Computed values

Crystal  Symmetry  Case  Theory  50% quantile of the κL-weighted phonon frequency distribution [cm-1]  90% quantile of the κL-weighted phonon frequency distribution [cm-1]
tungsten oxytetrachloride  I4, tetragonal  at T = 300 K  r2SCAN+rVV10  52  373
AlCdAsSe  R3m, rhombohedral  at T = 300 K  r2SCAN+rVV10  54  116
magnesium sulfide  R3m, rhombohedral  at T = 600 K  DFT (r2SCAN)  92  182
Mg2GeS4  I-42m, tetragonal  at T = 300 K  DFT (r2SCAN)  52  150